* m-zirconia, Te_O, in its lowest form at each charge: HSE06 (remark: not checked against measurements) charge-state transition level (0/2+) referenced to the VBM 3.01 eV, rate of change with pressure of ET − EV for the (+2/0) level -18 meV/GPa, d[EC − ε(+2/0)]/dP 14 meV/GPa
* C_Se in free-standing puckered monolayer GeSe: HSE06 (remark: the carrier is lower when delocalised; an unsure charge correction; such values missed their lab check) charge-state transition level (1+/2+) referenced to the VBM -0.40 eV, charge-state transition level (1+/2+) under the CBM 2.31 eV, Fermi-level position of the +2/+1 charge-state transition, with the vacuum level as zero -5.51 eV
* zinc-blende ZnSe [F-43m], In on Zn's site: HSE06 + a hydrogenic model with r²SCAN's band mass (remark: the host's gap may be too narrow; this method missed its lab check) charge-state transition level (0/1+) referenced to the VBM 2.40 eV, charge-state transition level (0/1+) under the CBM 0.02 eV; vs experiment: ZnSe (F-43m): defect level below the conduction band = 28.9 meV (for In, donor, Zn site), defect level below the conduction band = 28.9 meV, or 0.0289 eV (for In, donor)
* GaAl₇N₈ [#8], Pt_Al, an ordered alloy, on the 2a site with 4 N neighbours at a mean 1.90 Å: DD-RSH-CAM (remark: spin-orbit coupling matters here, and is left out; less sure for a partly filled d or f shell; a charge may not be stable) charge-state transition level (2+/3+) referenced to the VBM 0.27 eV, charge-state transition level (2+/3+) under the CBM 5.71 eV
* monoclinic arsenic triselenide, Sn_Se, on the 4e site with 2 As neighbours at a mean 2.41 Å: DD-RSH-CAM charge-state transition level (0/2+) referenced to the VBM 0.85 eV, charge-state transition level (0/2+) under the CBM 1.34 eV
* free-standing 2H-WS₂ monolayer with an adsorbed C atom: r²SCAN+rVV10+SOC (remark: the same atoms are lower as another defect; such values missed their lab check) charge-state transition level (1+/2+) referenced to the VBM -0.86 eV, charge-state transition level (1+/2+) under the CBM 2.57 eV, Fermi-level position of the +2/+1 charge-state transition, with the vacuum level as zero -6.58 eV, charge-state transition level (0/1+) referenced to the VBM 0.59 eV, charge-state transition level (0/1+) under the CBM 1.12 eV, Fermi-level position of the +1/0 charge-state transition, with the vacuum level as zero -5.14 eV
* oxygen interstitial (O_i) in a-In-Ga-Zn-O with In:Ga:Zn = 1:4:1, at a site where it rests at charge 0 as a peroxide ion, with O bonded to Ga at 1.92 Å, Ga at 1.95 Å, and O bonded to Zn at 2.07 Å, In at 2.25 Å: r²SCAN (remark: a learned potential made the glass; not checked against measurements, and a related check on crystals missed; one site in one model) charge-state transition level (2-/0) referenced to the VBM 0.90 eV
* low quartz (silica), Al_Si: DD-RSH-CAM (remark: a lower state may be missing; the host's gap may be too wide; this method missed its lab check) charge-state transition level (1+/3+) referenced to the VBM 1.10 eV, charge-state transition level (1+/3+) under the CBM 9.83 eV, charge-state transition level (0/1+) referenced to the VBM 2.29 eV, charge-state transition level (0/1+) under the CBM 8.63 eV, charge-state transition level (1-/0) referenced to the VBM 3.54 eV, charge-state transition level (1-/0) under the CBM 7.38 eV
* alpha-Al2O3 [R-3c], interstitial Ni, in its lowest form at each charge: DD-r²SCAN (remark: not checked against measurements) charge-state transition level (0/1+) referenced to the VBM 7.98 eV, rate of change with pressure of ET − EV for the (+1/0) level 7 meV/GPa, d[EC − ε(+1/0)]/dP 43 meV/GPa
* h-boron nitride [#194], Re_B: DD-RSH-CAM (remark: spin-orbit coupling matters here, and is left out; less sure for a partly filled d or f shell) charge-state transition level (2-/1-) referenced to the VBM 5.94 eV, charge-state transition level (2-/1-) under the CBM 0.79 eV
* β-silicon nitride, Crᵢ: r²SCAN with HSE06 band edges (remark: a lower state may be missing; less sure for a partly filled d or f shell; the host's gap may be too narrow) charge-state transition level (1+/2+) referenced to the VBM 1.77 eV, charge-state transition level (1+/2+) under the CBM 4.00 eV, charge-state transition level (1-/1+) referenced to the VBM 5.11 eV, charge-state transition level (1-/1+) under the CBM 0.65 eV, charge-state transition level (3-/1-) referenced to the VBM 5.19 eV, charge-state transition level (3-/1-) under the CBM 0.58 eV
* isolated Pt adatom on a free-standing β-As monolayer: r²SCAN+rVV10+SOC (remark: the same atoms are lower as another defect; such values missed their lab check) charge-state transition level (1-/0) referenced to the VBM 1.38 eV, charge-state transition level (1-/0) under the CBM 0.42 eV, Fermi-level position of the 0/-1 charge-state transition, with the vacuum level as zero -4.17 eV
* zinc-blende GaAs [F-43m], Cr on Ga's site, net spin 2 μB at charge +1 and 3 μB at charge 0: r²SCAN (remark: may be a broken-symmetry spin state; this method missed its lab check) charge-state transition level (0/1+) referenced to the VBM 0.12 eV, charge-state transition level (0/1+) under the CBM 0.84 eV; vs experiment: GaAs (F-43m): defect level above the valence band = 0.4 eV (for Cr, donor, substitutional, absorption photoionization)
* Pb_Se point defect in suspended monolayer 2H-WSe₂: r²SCAN+rVV10+SOC (remark: such values missed their lab check) charge-state transition level (2-/1-) referenced to the VBM 1.90 eV, charge-state transition level (2-/1-) under the CBM -0.49 eV, Fermi-level position of the -1/-2 charge-state transition, with the vacuum level as zero -3.18 eV
* B₄C (boron carbide) [#8], Taᵢ: DD-RSH-CAM (remark: a lower state may be missing; spin-orbit coupling matters here, and is left out; less sure for a partly filled d or f shell; this method missed its lab check) charge-state transition level (1+/3+) referenced to the VBM 1.02 eV, charge-state transition level (1+/3+) under the CBM 3.00 eV, charge-state transition level (1-/1+) referenced to the VBM 2.42 eV, charge-state transition level (1-/1+) under the CBM 1.60 eV, charge-state transition level (3-/1-) referenced to the VBM 3.17 eV, charge-state transition level (3-/1-) under the CBM 0.85 eV
* oxygen interstitial (O_i) in a-In-Ga-Zn-O with In:Ga:Zn = 3:2:1, at a site where it rests at charge 0 as a peroxide ion, with O bonded to Ga at 1.89 Å, Ga at 2.06 Å, and O bonded to Ga at 2.08 Å, In at 2.15 Å, In at 2.34 Å: r²SCAN (remark: a learned potential made the glass; not checked against measurements, and a related check on crystals missed; one site in one model) charge-state transition level (2-/0) referenced to the VBM 0.97 eV